Calculated properties

Q: What does HSE06 + spin-orbit coupling give for Cd0.25Mg0.75Se/MgS0.4375Te0.5625 on Cd0.6875Mg0.3125Se(001)?
A: The conduction band offset (MgS₀.₄₃₇₅Te₀.₅₆₂₅ relative to Cd₀.₂₅Mg₀.₇₅Se) is 0.668 eV, the valence band offset (Cd₀.₂₅Mg₀.₇₅Se relative to MgS₀.₄₃₇₅Te₀.₅₆₂₅) is -0.619 eV, the calculated energy gap of Cd₀.₂₅Mg₀.₇₅Se is 2.80 eV and the calculated energy gap of MgS₀.₄₃₇₅Te₀.₅₆₂₅ is 2.84 eV.

Q: What does a dielectric-dependent hybrid + spin-orbit coupling give for the β-AlGaO₃–β-(AlₓGa₁₋ₓ)₂O₃ (x = 0.75) heterointerface, coherently strained to (001)-oriented β-Al₀.₅Ga₁.₅O₃?
A: The conduction band offset (β-Al₁.₅Ga₀.₅O₃ relative to β-AlGaO₃) is 0.350 eV, the calculated energy gap of β-AlGaO₃ is 6.19 eV and the calculated energy gap of β-Al₁.₅Ga₀.₅O₃ is 6.75 eV.

Q: What does HSE06 + spin-orbit coupling give for the MgS₁₋ₓSeₓ (x = 0.4375)–ZnSe heterointerface, coherently strained to (001)-oriented ZnSe?
A: The conduction band offset (ZnSe relative to MgS₀.₅₆₂₅Se₀.₄₃₇₅) is -0.451 eV, the valence band offset (MgS₀.₅₆₂₅Se₀.₄₃₇₅ relative to ZnSe) is -1.07 eV, the calculated energy gap of MgS₀.₅₆₂₅Se₀.₄₃₇₅ is 3.84 eV and the calculated energy gap of ZnSe is 2.32 eV.

Task: estimate the HSE06 + spin-orbit coupling result for the InₓGa₁₋ₓSb (x = 0.25)–GaSb heterointerface, coherently strained to (001)-oriented GaSb.
Answer: conduction band offset (GaSb relative to In₀.₂₅Ga₀.₇₅Sb) 0.106 eV, valence band offset (In₀.₂₅Ga₀.₇₅Sb relative to GaSb) 0.0838 eV, calculated energy gap of In₀.₂₅Ga₀.₇₅Sb 0.400 eV and calculated energy gap of GaSb 0.589 eV

Task: estimate the HSE06 + spin-orbit coupling result for the Hg₀.₁₂₅Zn₀.₈₇₅Se₀.₉₃₇₅Te₀.₀₆₂₅–Ge heterointerface, coherently strained to (110)-oriented GaAs (remark: this method failed a lab check: barrier for electrons).
Answer: conduction band offset (Ge relative to Hg₀.₁₂₅Zn₀.₈₇₅Se₀.₉₃₇₅Te₀.₀₆₂₅) 0.0848 eV

Q: What does HSE06 + spin-orbit coupling give for the In₀.₈₁₂₅Ga₀.₁₈₇₅As₀.₁₈₇₅Sb₀.₈₁₂₅–In₀.₂₅Al₀.₃₇₅Ga₀.₃₇₅Sb heterointerface, coherently strained to (110)-oriented In₀.₂₅Al₀.₃₇₅Ga₀.₃₇₅Sb?
A: The conduction band offset (In₀.₂₅Al₀.₃₇₅Ga₀.₃₇₅Sb relative to In₀.₈₁₂₅Ga₀.₁₈₇₅As₀.₁₈₇₅Sb₀.₈₁₂₅) is 0.547 eV, the valence band offset (In₀.₈₁₂₅Ga₀.₁₈₇₅As₀.₁₈₇₅Sb₀.₈₁₂₅ relative to In₀.₂₅Al₀.₃₇₅Ga₀.₃₇₅Sb) is 0.209 eV and the calculated energy gap of In₀.₂₅Al₀.₃₇₅Ga₀.₃₇₅Sb is 0.866 eV.

Q: What does HSE06 + spin-orbit coupling give for the In₀.₁₈₇₅Al₀.₁₂₅Ga₀.₆₈₇₅As–In₀.₇₅Al₀.₁₈₇₅Ga₀.₀₆₂₅As₀.₇₅Sb₀.₂₅ heterointerface, coherently strained to (001)-oriented InP?
A: The conduction band offset (In₀.₇₅Al₀.₁₈₇₅Ga₀.₀₆₂₅As₀.₇₅Sb₀.₂₅ relative to In₀.₁₈₇₅Al₀.₁₂₅Ga₀.₆₈₇₅As) is -0.0684 eV, the valence band offset (In₀.₁₈₇₅Al₀.₁₂₅Ga₀.₆₈₇₅As relative to In₀.₇₅Al₀.₁₈₇₅Ga₀.₀₆₂₅As₀.₇₅Sb₀.₂₅) is -0.265 eV, the calculated energy gap of In₀.₁₈₇₅Al₀.₁₂₅Ga₀.₆₈₇₅As is 0.819 eV and the calculated energy gap of In₀.₇₅Al₀.₁₈₇₅Ga₀.₀₆₂₅As₀.₇₅Sb₀.₂₅ is 0.486 eV.

Q: What does HSE06 + spin-orbit coupling give for the ZnₓCd₁₋ₓSe (x = 0.4375)–Zn₀.₃₇₅Cd₀.₄₃₇₅Mg₀.₁₈₇₅S₀.₆₂₅Se₀.₃₇₅ heterointerface, coherently strained to (001)-oriented InP?
A: The conduction band offset (Zn₀.₃₇₅Cd₀.₄₃₇₅Mg₀.₁₈₇₅S₀.₆₂₅Se₀.₃₇₅ relative to Zn₀.₄₃₇₅Cd₀.₅₆₂₅Se) is 0.256 eV, the valence band offset (Zn₀.₄₃₇₅Cd₀.₅₆₂₅Se relative to Zn₀.₃₇₅Cd₀.₄₃₇₅Mg₀.₁₈₇₅S₀.₆₂₅Se₀.₃₇₅) is 0.376 eV, the calculated energy gap of Zn₀.₄₃₇₅Cd₀.₅₆₂₅Se is 1.68 eV and the calculated energy gap of Zn₀.₃₇₅Cd₀.₄₃₇₅Mg₀.₁₈₇₅S₀.₆₂₅Se₀.₃₇₅ is 2.32 eV.

Task: estimate the HSE06 + spin-orbit coupling result for the GaN–In₀.₂₅Al₀.₁₈₇₅Ga₀.₅₆₂₅N heterointerface, coherently strained to (10−10)-oriented GaN.
Answer: conduction band offset (In₀.₂₅Al₀.₁₈₇₅Ga₀.₅₆₂₅N relative to GaN) -0.408 eV and calculated energy gap of GaN 3.22 eV

Q: What does a dielectric-dependent hybrid + spin-orbit coupling give for the SrₓPb₁₋ₓHfO₃ (x = 0.5)–LaₓY₁₋ₓScO₃ (x = 0.5) heterointerface, coherently strained to (001)-oriented Sr₀.₅Pb₀.₅HfO₃ (remark: this method failed a lab check: barrier for electrons)?
A: The conduction band offset (La₀.₅Y₀.₅ScO₃ relative to Sr₀.₅Pb₀.₅HfO₃) is 1.16 eV.

Task: estimate the HSE06 + spin-orbit coupling result for Al0.1875Ga0.8125N/In0.1875Al0.5Ga0.3125N on Al0.1875Ga0.8125N(0001).
Answer: conduction band offset (In₀.₁₈₇₅Al₀.₅Ga₀.₃₁₂₅N relative to Al₀.₁₈₇₅Ga₀.₈₁₂₅N) -0.196 eV, calculated energy gap of Al₀.₁₈₇₅Ga₀.₈₁₂₅N 3.60 eV and calculated energy gap of In₀.₁₈₇₅Al₀.₅Ga₀.₃₁₂₅N 3.38 eV

Task: estimate the HSE06 + spin-orbit coupling result for the Al₀.₇₅Ga₀.₂₅As₀.₃₁₂₅P₀.₆₈₇₅–InₓAl₁₋ₓP (x = 0.25) heterointerface, coherently strained to (110)-oriented GaP.
Answer: conduction band offset (In₀.₂₅Al₀.₇₅P relative to Al₀.₇₅Ga₀.₂₅As₀.₃₁₂₅P₀.₆₈₇₅) -0.131 eV, valence band offset (Al₀.₇₅Ga₀.₂₅As₀.₃₁₂₅P₀.₆₈₇₅ relative to In₀.₂₅Al₀.₇₅P) 0.102 eV, calculated energy gap of Al₀.₇₅Ga₀.₂₅As₀.₃₁₂₅P₀.₆₈₇₅ 1.87 eV and calculated energy gap of In₀.₂₅Al₀.₇₅P 1.84 eV

Task: estimate the a dielectric-dependent hybrid + spin-orbit coupling result for the β-(AlₓGa₁₋ₓ)₂O₃ (x = 0.125)–β-AlGaO₃ heterointerface, coherently strained to (010)-oriented β-Ga₂O₃.
Answer: conduction band offset (β-AlGaO₃ relative to β-Al₀.₂₅Ga₁.₇₅O₃) 0.825 eV, calculated energy gap of β-Al₀.₂₅Ga₁.₇₅O₃ 5.24 eV and calculated energy gap of β-AlGaO₃ 6.12 eV

Task: estimate the HSE06 + spin-orbit coupling result for the InₓGa₁₋ₓAs (x = 0.6875)–GaAs₁₋ₓSbₓ (x = 0.375) heterointerface, coherently strained to (001)-oriented GaAs₀.₆₂₅Sb₀.₃₇₅.
Answer: conduction band offset (GaAs₀.₆₂₅Sb₀.₃₇₅ relative to In₀.₆₈₇₅Ga₀.₃₁₂₅As) 0.507 eV, valence band offset (In₀.₆₈₇₅Ga₀.₃₁₂₅As relative to GaAs₀.₆₂₅Sb₀.₃₇₅) -0.234 eV, calculated energy gap of In₀.₆₈₇₅Ga₀.₃₁₂₅As 0.493 eV and calculated energy gap of GaAs₀.₆₂₅Sb₀.₃₇₅ 0.766 eV

Task: estimate the a dielectric-dependent hybrid + spin-orbit coupling result for the LaAlₓIn₁₋ₓO₃ (x = 0.25)–CaZrₓTi₁₋ₓO₃ (x = 0.25) heterointerface, coherently strained to (001)-oriented K₀.₅Ag₀.₅NbO₃ (remark: this method failed a lab check: barrier for electrons).
Answer: conduction band offset (CaZr₀.₂₅Ti₀.₇₅O₃ relative to LaAl₀.₂₅In₀.₇₅O₃) -1.76 eV

Q: What does HSE06 + spin-orbit coupling give for the InₓGa₁₋ₓAs (x = 0.4375)–In₀.₆₂₅Al₀.₃₁₂₅Ga₀.₀₆₂₅As₀.₆₈₇₅P₀.₃₁₂₅ heterointerface, coherently strained to (001)-oriented In₀.₃₇₅Al₀.₆₂₅As?
A: The conduction band offset (In₀.₆₂₅Al₀.₃₁₂₅Ga₀.₀₆₂₅As₀.₆₈₇₅P₀.₃₁₂₅ relative to In₀.₄₃₇₅Ga₀.₅₆₂₅As) is 0.383 eV, the valence band offset (In₀.₄₃₇₅Ga₀.₅₆₂₅As relative to In₀.₆₂₅Al₀.₃₁₂₅Ga₀.₀₆₂₅As₀.₆₈₇₅P₀.₃₁₂₅) is 0.277 eV, the calculated energy gap of In₀.₄₃₇₅Ga₀.₅₆₂₅As is 0.719 eV and the calculated energy gap of In₀.₆₂₅Al₀.₃₁₂₅Ga₀.₀₆₂₅As₀.₆₈₇₅P₀.₃₁₂₅ is 1.38 eV.